Calculated properties

1. monoclinic AlB$_{3}$N$_{3}$P (space group Cm, no. 8): DFT (PBEsol) CBM effective mass 0.73 m0
2. tetragonal ordered Ba$_{0.5}$Sr$_{0.5}$Mo$_{0.5}$W$_{0.5}$O$_{4}$ (space group I$\bar{4}$m2, no. 119): WC CBM effective mass 1.27 m0
3. rhombohedral ordered RbTa$_{0.5}$Nb$_{0.5}$O$_{3}$ (space group R3m, no. 160): DFT-LDA CBM effective mass 0.50 m0
4. tetragonal KInF$_{2}$Cl$_{2}$ (space group P4/mmm, no. 123): DFT (r2SCAN) CBM effective mass 0.41 m0
5. monoclinic ZnC$_{4}$H$_{4}$S$_{4}$ (space group C2, no. 5): r2SCAN+D3(BJ)-ATM (remark: doubtful) CBM effective mass 2.06 m0
6. monoclinic lanthanum bismuth oxide (LaBiO$_{4}$) (space group C2/c, no. 15): DFT (r2SCAN) CBM effective mass 0.42 m0
7. rhombohedral gadolinium indium oxide (GdInO$_{3}$) (space group R$\bar{3}$c, no. 167): DFT (r2SCAN) CBM effective mass 0.41 m0
8. rhombohedral Cd$_{6}$MgSe$_{3}$Te$_{4}$ (space group R3m, no. 160): DFT (r2SCAN) CBM effective mass 0.10 m0